First-principles data

GGA-PBEsol gives the band of the O-H stretch of OH bonded to Si (mixed with the O-H stretch of OH bonded to B and Hf; 2 modes per cell) at the reacting site after the step B-O-H* + HfCl4 → B-O-HfCl3* + HCl (earlier: BCl3 binds at O-H and loses Cl as HCl, then H2O replaces the grafted group's Cl with OH, releasing HCl (twice)) on Q³ α-cristobalite SiO2(101) surface (4.9 SiOH nm⁻²) (1.6 nm² cell) (remark: not checked against measurements; the product may have lower forms; rough, from few k-points) an infrared intensity per cell, sum of the two in-plane polarizations of 480 km/mol.
rev-vdW-DF2 gives the band of the antisymmetric deformation of CH3 bonded to Al and Mo (the higher in wavenumber of 2 such; one mode per cell) at the reacting site after the step AlHMe2 → AlMe2* + H* on Mo(110) with no preadsorbed species (1.1 nm² cell) (remark: not checked against measurements; the product may have lower forms) an I_IR per cell (E ⊥ surface) of 2.1 km/mol.
rev-vdW-DF2 gives the band of the N-C stretch of C bonded to two C and N (mixed with the C-C stretch of CH bonded to two C; one mode per cell) at the reacting site after the step aniline → NHPh* + H* (aniline dissociates at a bond to H) on Cu(111) with no preadsorbed species (0.9 nm² cell) (remark: not checked against measurements; the product may have lower forms) an I_IR per cell (E ⊥ surface) of 1.7 km/mol.
r2SCAN+rVV10 predicts that the band of the antisymmetric N-H stretch of weakly hydrogen-bonded NH2 bonded to Si (one mode per cell) at the reacting site after the step N-H* + HfCl4 → N-HfCl3* + HCl on a-Si3N4 surface (4.3 NH2 nm⁻², 4.3 NH nm⁻²) (1.2 nm² cell) (remark: not checked against measurements; one small patch, and a learned potential made the glass; the product may have lower forms) has an I_IR per cell (E ⊥ surface) of 0.0 km/mol.